SiO2(101) surface in the α-cristobalite phase with a silanol number of 4.9 OH/nm² (single silanols), etch step (*CH2)SiF3 + HF(g) + NH3(g) → *CH3 + NH3(g) + SiF4(g) (HF breaking the last Si-C back bond, with NH3 as the proton's relay), 1.63 nm² cell | HSE06-D3(BJ)//r²SCAN+rVV10 with a CCSD(T) cluster correction (remark: not checked against measurements) | reaction energy (from the separated reactants to the separated products): -1.05 eV | reaction energy (from the separated reactants to the adsorbed products, before desorption): -1.69 eV | desorption energy of both gaseous products: 0.64 eV